Calculated properties

Formula, Symmetry, Case, Theory, Remark, Result
Tl3TaS4, I-43m, -, r2SCAN+rVV10 and r2SCAN, -, band center of the strongest IR absorption 400 1/cm; infrared intensity IIR of the strongest IR-active phonon 1231 km/mol; IR intensity summed over all modes 2126 km/mol; highest polar LO phonon frequency 419 1/cm
HfZr₃O₈, "P-1, triclinic", -, r²SCAN, -, mean ε∞ 4.80; isotropic average of the static dielectric tensor 19.1; mean energy ⟨ħω⟩ of the polar phonon modes 83 meV; average phonon energy 47 meV
Bi3ScO7, C2221, -, HSE06 + SOC, -, σ/τ at zero doping and T = 300 K 0.26 ×10¹⁸ per Ω m s; σ/τ at zero doping and T = 600 K 2.2 ×10¹⁸ per Ω m s; σ/τ at zero doping and T = 900 K 5.6 ×10¹⁸ per Ω m s
lanthanum dititanate, "C2/m, monoclinic", valence-band holes, r2SCAN + SOC, -, Seebeck coefficient at 300 K and a carrier concentration of 1e+18 cm⁻³ 700 μV K⁻¹; Seebeck coefficient at 300 K and a carrier concentration of 1e+19 cm⁻³ 502 μV K⁻¹; Seebeck coefficient at 300 K and a carrier concentration of 1e+20 cm⁻³ 308 μV K⁻¹; Seebeck coefficient at 300 K and a carrier concentration of 1e+21 cm⁻³ 132 μV K⁻¹
Zn₂Sn₂Sb₃P, "C2, monoclinic", -, r2SCAN+rVV10 and r2SCAN, -, "largest thickness-shear coupling k² 0.2 %; highest transverse thin-film piezoelectric coefficient e31,f 0.14 C/m²; (e31,f²/ε)_max 0.1 GPa"
CrSiF₆, "P-1, triclinic", -, r2SCAN+U, -, shortest Si–F bond length 1.66 angstrom; shortest Cr–F bond length 2.01 angstrom
MgPtZn₂, "I4/mmm, tetragonal", -, r²SCAN, -, electron-phonon resistivity at 300 K 7.8 μΩ·cm
lead diselenide, "I4/mcm, tetragonal", -, r2SCAN + SOC, "The undoped crystal's own electrons and holes change the coefficient by 10 μV/K or more up to 10²⁰ per cm³ at 300 K, up to 10²⁰ at 600 K and up to 10²⁰ at 900 K, and the second set's often at heavier doping and lower temperature too. Those values, of which some even have their sign reversed, hang on the overlap, and on giving electrons and holes the same relaxation time. r2SCAN can close a real gap. HSE06 gives these bands no gap", Seebeck coefficient at zero doping and T = 300 K -27 μV K⁻¹; Seebeck coefficient at zero doping and T = 600 K -24 μV K⁻¹; Seebeck coefficient at zero doping and T = 900 K -22 μV K⁻¹
Ag₂GaAlO₄, "P-3m1, trigonal", XPS Ag 3d5/2 signal, HSE, -, core-electron binding energy (CEBE) measured from the VB top 365.05 eV
Ca2PN3, Cmce, -, r²SCAN, without LO-TO splitting, ω_max(Γ) 1106 1/cm
Ba₂MgF₆, "I4/mmm, tetragonal", -, r²SCAN, -, energy above the convex hull 7 meV per atom; crystal binding energy relative to isolated atoms 5.30 eV atom⁻¹; mass density 5.14 g/cm3
AgPd(BF4)F2, P1, -, r²SCAN, signs depend on the cell's orientation, piezo constant e21 0.19 C/m²; piezo constant e22 0.30 C/m²; piezo constant e23 -0.19 C/m²; piezo constant e24 -0.22 C/m²; piezo constant e25 -0.09 C/m²; piezo constant e26 0.05 C/m²